{"formula": "α-cristobalite SiO2(101) surface with 4.9 single silanol groups per nm²", "case": "surface O atom (bonded to Si, and to Hf of the adsorbate; 0.3 Å below the adsorbate-free surface's top heavy atom) beside the adsorbed product of the step O-Hf(OMe)3* + H2S → O-Hf(OMe)2(SH)* + MeOH (earlier: Hf(OMe)4 monomer binds at O-H and loses OMe as MeOH), surface concentration Γ = 0.61 nm⁻²", "xc": "HSE06 ΔSCF on r2SCAN+rVV10 geometries", "remark": "its lab check passed, but had no case like this; the product may have lower forms", "O 1s core-level binding energy (CLBE, from the surface's pre-adsorption vacuum level, aligned to one measured peak) [eV]": 536.81, "O 1s core-level shift with respect to the substrate line [eV]": -1.14}
{"formula": "a-HfO2 (6.7 OH/nm²)", "case": "surface O atom (bonded to 2 Hf, and to B of the adsorbate; 1.8 Å below the adsorbate-free surface's top heavy atom) beside intact adsorbed BF3, surface concentration Γ = 0.84 nm⁻²", "xc": "PBEsol ΔSCF on r2SCAN+rVV10 geometries", "remark": "its lab check passed, but had no case like this; one small patch, and a learned potential made the glass; a bond of the surface opens", "O 1s core-level binding energy (CLBE, from the surface's pre-adsorption vacuum level, aligned to one measured peak) [eV]": 535.68, "O 1s core-level shift with respect to the substrate line [eV]": 1.17}
{"formula": "hydroxylated α-Al2O3(0001) termination with 15.3 μ-OH/nm²", "case": "O atom (in C2H6AlO3; bonded to C and O; accepting an H bond from O) of the adsorbed product of the step O-AlMe2* + O3 → O-AlMe(CH2-OOOH)* (earlier: AlMe3 monomer binds at O-H and loses Me as CH4), surface concentration Γ = 0.73 nm⁻²", "xc": "PBEsol ΔSCF on r2SCAN+rVV10 geometries", "remark": "its lab check passed, but had no case like this; the product may have lower forms; less sure, as electrons probably drifted into a level that the hole pulls down", "O 1s core-level binding energy (CLBE, from the surface's pre-adsorption vacuum level, aligned to one measured peak) [eV]": 537.52, "O 1s core-level shift with respect to the substrate line [eV]": 3.17}